First-principles data

Crystal; Space group; Case; Theory; Remark; Result
ligand redistribution InH(CH3)2(g) + BH3(g) → InH2(CH3)(g) + BH2CH3(g); -; -; r2SCAN-D4//ωB97X-D3(BJ); not checked against measurements; enthalpy change from reactants to products at 298 K -40.0 kJ mol⁻¹
divanadium nitride (V2N); P-31m; rhenium impurity atoms dissolved, element-rich limits at μ_i = μ_i(pure element) or where a vacancy formation energy reaches zero, other compounds neglected; DFT (r2SCAN); not checked against measurements; "equilibrium interstitial diffusion activation energy Q in the V-rich limit, measured from its lowest-energy site 5.98 eV; equilibrium interstitial diffusion activation energy Q in the N-rich limit, measured from its lowest-energy site 7.62 eV"
gaseous Al(acac)2; -; name: bis(acetylacetonato)aluminium; binary-encounter-Bethe (BEB) theory on G0W0 levels//ωB97X-D3(BJ); not checked against measurements; incident electron energy at maximum ionization cross section 77 eV
hydroxylated anatase TiO2(001), with 4.7 terminal OH per nm²; -; "F atom (bonded to Mo, and to Ti of the surface; F-Mo 2.06 Å, F-surface Ti 2.07 Å) of intact adsorbed MoF6, coverage 0.78 per nm²"; PBEsol ΔSCF on r2SCAN+rVV10 geometries; "not checked against measurements; the real surface's full reconstruction is left out; at best metastable, as a reacted form is lower"; F 1s core-level shift (CLS) from the line of F bound to Mo in gas-phase MoF6 -2.60 eV
beta-Ga2O3; C2/m; Li on Ga's site next to N on O's site, charge 0, spin 1/2, on the O site with 3 Ga at a mean 1.91 Å and the Ga site with 6 O at a mean 2.00 Å, about C1 symmetry, nucleus: O with 3 Ga at 1.83 to 1.99 Å, 2.63 Å from the atom with the most spin; hybrid DFT (HSE06); -; net p-electron spin within the atom's projector augmented-wave sphere 0.017 electrons
wurtzite gallium nitride; -; (In_Ga + Mn_Ga) complex, q = +1, S = 3/2, approximately C1 symmetry; hybrid DFT (HSE06); -; "total gallium spin population 0.10 electrons; total indium spin population 0.01 electrons; total manganese spin population 3.09 electrons; total nitrogen spin population -0.20 electrons"
Zn_S defect in a free-standing 2H-WS2 monolayer; -; -; rev-vdW-DF2; not checked against measurements; neutral-defect formation energy vs. hcp Zn and α-S 3.98 eV
reaction step from WF6* and AlH3* to WF5* and AlH3F* on the W(110) facet; -; -; rev-vdW-DF2; "this method puts whole depositions too far uphill; an adsorbed state has a lower form, perhaps behind a barrier"; reaction energy relative to isolated adsorbed species, without coadsorbate interactions -2.95 eV
a free-standing (110) film of 4 cation layers cut from rutile (P42/mnm) GeO2; -; 2×1 cell, with 2 HF taken up on each face per 36 Å² cell; r2SCAN on r2SCAN+rVV10 geometries; not checked against measurements; "surface energy (mean of both faces, relative to the crystal and free HF at 0 K) -0.31 J m⁻²; energy with respect to bulk rutile (P42/mnm) and gas-phase HF at 0 K -85.7 meV per cation; ΔE per adsorbed HF with respect to the clean film (negative when adsorption is favored) -1.636 eV"
Re diffusion along the Σ7 (21-30)[0001] symmetric tilt grain boundary in hcp Ru; -; -; DFT (r2SCAN); this method missed its lab check; "energy of substitutional Re relative to the lowest-energy Re configuration there 0.00 eV; energy of the Re–vacancy complex on Ru sites above the most stable Re configuration there 1.22 eV; ΔE of the Re interstitial or interstitialcy vs. the most stable Re configuration there 1.33 eV"
WN; Pm-3m; La on W's site; RPBE on r2SCAN geometries; not checked against measurements; solution energy of La relative to bulk La and bulk W 3.85 eV
H2O2-induced oxidation in water of the Ga–P linkage in a Ga(OH)2(H2O)–PH2 cluster representing GaP; -; multistep oxidation pathway, [etchant] = 1 M, without additional explicit water; ωB97M-V/SMD//B3LYP-D4; "this method missed its lab check; probably too high, as this functional overestimates saddles with a long O-O bond; includes the metal's uptake of water; the metal may hold too few waters"; Gibbs free energy of TS3 relative to separated reactants, P-O formation with Ga-P and O-O cleavage and H transfer, at 25 °C 99.0 kJ mol⁻¹
amorphous InGaO_x (In/Ga = 1/5); -; "Ga atom (bonded to 4 O; 3.66 Å from the defect) at interstitial H (charge +1; as a hydroxyl; nearest metals Ga at 2.3 Å, In at 2.4 Å, Ga at 2.5 Å, In at 2.7 Å and Ga at 2.8 Å)"; DFT (r2SCAN); "not checked against measurements; a learned potential made the glass; without the cell's charged background, about 0.2 eV higher per unit of positive charge; with the core hole its sign may differ"; "Ga 1s binding energy shift without final-state effects, relative to the Ga average in the defect-free film 0.18 eV; initial-state chemical shift of the Ga 1s XPS binding energy from the same atom's defect-free value 0.13 eV"
amorphous 1:3:6 indium-gallium-zinc oxide; -; "O atom (bonded to 2 In and 2 Zn; 3.58 Å from the defect) at interstitial H (charge -1; as a hydroxyl; nearest metals Ga at 2.3 Å, Zn at 2.3 Å, Zn at 2.6 Å, Zn at 2.7 Å and Zn at 2.8 Å)"; HSE06 on r2SCAN geometries; "such values missed their lab check; a learned potential made the glass; metals trap two of the electrons, and in HSE06 such forms are almost never as stable as charge +1"; nuclear quadrupole coupling constant C_Q of ¹⁷O -2.21 MHz
interstitial Cl in amorphous Ga-Zn oxide (Ga:Zn = 5:1); -; mean over sites; HISS + transition-state theory with r2SCAN prefactors; "a learned potential made the glass; not checked against measurements; a lower hop is often missed; one hop doesn't show how mobile it is"; "lg of the lowest-barrier Cl migration-hop rate in s⁻¹, charge -1, at 100 °C -4.8; lg of the lowest-barrier Cl migration-hop rate in s⁻¹, charge -1, at 250 °C 0.4; lg of the lowest-barrier Cl migration-hop rate in s⁻¹, charge -1, at 400 °C 3.3"
antimony-doped cubic SrTiO3 (space group Pm-3m), 6.25% Ti-site substitution, 1.0×10²¹ cm⁻³; -; periodic dopants in charge state q = 0, undoped lattice parameters from r2SCAN, w/o SOC; HSE06 on r2SCAN geometries; "not checked against measurements; forms that distort the whole host were lower"; free-electron-to-donor ratio n/N_D 1
gaseous ZnMe2(NH3); -; name: amminedimethylzinc; binary-encounter-Bethe (BEB) theory on G0W0 levels//ωB97X-D3(BJ); not checked against measurements; incident electron energy at maximum ionization cross section 78 eV
(0001)-oriented AlN with OH (θ = 0.75) and H2O (θ = 0.25) preadsorbed on separate top Al atoms, plus HF adsorbed at an areal density of 2.0 × 10¹⁴ cm⁻²; -; surface unit cell of 1.00 nm²; r2SCAN+rVV10; "a rebuilt layer, which a real surface needn't reach; the polar slab has an unscreened field; the starting surface has a lower form"; back bonds broken per computational cell 3
R3m γ-InSe with 6.25% Cd_In (Cd concentration 1.1×10²¹ cm⁻³); -; bulk layered, fixed cell of the undoped crystal (r2SCAN+rVV10), periodic neutral dopants, lower-half site (along z) with 3 Se and 1 In nearest neighbors, 3m site, SOC excluded; LAK on r2SCAN+rVV10 geometries; "not checked against measurements; another form is close in energy, and other methods may prefer it"; "Cd-projected weight of the conduction-band edge 1.0 %; conduction band edge spin splitting (minority minus majority) 0.015 eV"
ligand redistribution ReF6(g) + BCl3(g) → ReClF5(g) + BCl2F(g); -; -; ωB97M-V//ωB97X-D3(BJ); -; "Eckart transmission coefficient for the highest-energy transition state at 100 °C 1; Eckart transmission coefficient for the highest-energy transition state at 200 °C 1; Eckart transmission coefficient for the highest-energy transition state at 300 °C 1; Eckart transmission coefficient for the highest-energy transition state at 400 °C 1"
wz-Al0.75Sc0.25N with O impurities on 6.25% of anion lattice sites, compensated by vacancies on 2.08% of cation lattice sites; -; (0001) epitaxial film, biaxial strain of -1%, alloy modelled by one Al35Sc12N45O3 SQS, spatially uniform P reversal passing through hexagonal BN-like layers; HSE06 on r2SCAN+rVV10 geometries; not checked against measurements; ferroelectric switching barrier 351.9 meV per formula unit
magnesium fluoride (MgF2); P42/mnm; rutile-type, [001] uniaxial tension, all other stress components relaxed; DFT (r2SCAN); past the first instability in r2SCAN; "length of the most stretched Mg–F bond at 20% tensile strain 2.187 Å; length of the most stretched Mg–F bond at 22.5% tensile strain 2.217 Å; length of the most stretched Mg–F bond at 25% tensile strain 2.248 Å; length of the most stretched Mg–F bond at 27.5% tensile strain 2.279 Å; length of the most stretched Mg–F bond at 30% tensile strain 2.310 Å; length of the most stretched Mg–F bond at 32.5% tensile strain 2.342 Å"
reaction Rh(C2H4)2(Cp)* → Rh(C2H4)(Cp)* + C2H4* on Rh(111) precovered with 12.7 H per nm²; -; 1.57 nm² surface supercell; optB88-vdW//rev-vdW-DF2; "the same calculation in rev-vdW-DF2 missed its lab check on clean surfaces' barriers; only an estimate, as no saddle converged"; "forward barrier E_a,fwd, referenced to the adsorbed reactant 1.13 eV; ΔΔE_TS (covered − clean, each vs. gas phase) -0.10 eV"
rutile SnO2; P42/mnm; Tc on Sn's site, charge +1, spin 1, about C2h symmetry, nucleus: O with 1 Tc at 1.95 Å and 2 Sn at 2.14 Å, 1.95 Å from the atom with the most spin, mean of 2 alike; r2SCAN on HSE06 geometries; -; "nuclear quadrupole coupling constant of ¹⁷O 3.26 MHz; local spin population from Voronoi analysis 0.006 electrons"
monoclinic hafnium oxide; P21/c; (Si_Hf + Si_Hf) complex, charge +1, spin 1/2, about C1 symmetry, nucleus: Si with 5 O at 1.70 to 1.89 Å, part of the defect, 1.75 Å from the atom with the most spin; hybrid DFT (HSE06); -; "local spin population from Voronoi analysis -0.007 electrons; l = 0 projected spin population in the atom's PAW sphere -0.002 electrons; net p-electron spin within the atom's projector augmented-wave sphere -0.004 electrons"
third transition state in the aqueous cleavage of the Si-Si bond of Si(OH)-Si at a corner of a ten-atom cage cut from silicon and capped with H, as on a (111) face (a cluster model of silicon) by F⁻ with NH4⁺; -; "3 further explicit waters, etchant at 1 mol/L, its parts already together, associative path; at this point: H transfer"; B3LYP-D4/C-PCM; -; "Si–Si(leaving group) distance 4.102 Å; modulus of the imaginary frequency ω_i 714 cm^-1"
α-quartz silica; -; (Zr_Si + V_Si) complex, total spin moment of 1 μB in the +1 charge state and 0 μB in the 0 charge state; hybrid DFT (HSE06); -; "generalized coordinate change ΔQ, charge states +1/0 4.49 amu^½ Å; largest shift in atomic position between the relaxed +1 and 0 charge states 0.28 Å"
V_O in a-In-Hf-Zn-O (In:Hf:Zn = 3:1:2); -; site mean; r2SCAN + transition-state theory; "a learned potential made the glass; not checked against measurements; leaves out hops that are too fast for the theory, which lowers the mean"; "log₁₀ Γ_v (Γ_v in s⁻¹), minimum-barrier vacancy hop, charge +2, T = 250 °C 7.5; log₁₀ Γ_v (Γ_v in s⁻¹), minimum-barrier vacancy hop, charge +2, T = 400 °C 8.7"
amorphous Si3N4 with 4.3 NH2 and 4.3 NH per nm²; -; "band of the bend of NH bonded to two Si (mixed with the antisymmetric Si-N stretch of NH bonded to two Si; the higher in wavenumber of 2 such; one mode per cell) at the reacting site before the step N-H* + Hf(NMe2)4 → N-Hf(NMe2)3* + HNMe2, 1.2 nm² cell"; rev-vdW-DF2; "such values missed their lab check in r2SCAN+rVV10; one small patch, and a learned potential made the glass"; harmonic frequency 1089 cm^-1
NH2O⁻-induced Ge–Ge cleavage of Ge(GeH3)2(OH)-GeH3 in water (cluster model for Ge); -; extra explicit waters: 3, etchant: 1 M, mechanism: associative; ωB97M-V/SMD//B3LYP-D4; "this method missed its lab check; ωB97M-V's barriers for Ge and SiGe are far above those from measured etch rates"; "Gibbs free energy of activation ΔG‡ at 25 °C for the greatest climb from the reactants or any previously reached minimum 78.9 kJ mol⁻¹; log₁₀(k_TST/s⁻¹) per bond (25 °C, [etchant] = 1 M) -1.0; common logarithm of the per-bond second-order rate constant k_2 in L mol⁻¹ s⁻¹ (Eyring theory, 25 °C, infinite dilution) -1.0"
bixbyite indium oxide; -; (Sn_In + V_O) complex, In site with O coordination number 6 and average bond distance 2.19 Å, supercell moment 0 μB for charge +3, 1 μB for charge +2; HISS; "one charge is never the lowest (negative U); the pair isn't bound at some charges; the host also self-traps holes; such values missed their lab check"; classical (Franck-Condon) emission energy for radiative hole capture at charge +2 2.09 eV
amorphous Ga-Zn oxide (Ga:Zn = 2:1); -; "O atom (bonded to 2 Ga and 1 Zn; 3.41 Å from the defect) at an O vacancy (charge +2; the missing O was bonded to 2 Ga and 1 Zn; nearest metals Zn at 1.7 Å, Ga at 2.2 Å, Ga at 2.6 Å, Ga at 3.1 Å and Zn at 3.1 Å)"; DFT (r2SCAN); "such values missed their lab check; a learned potential made the glass; includes a lasting rearrangement of the glass"; "nuclear quadrupole coupling constant C_Q of ¹⁷O 5.29 MHz; η (EFG) 0.52"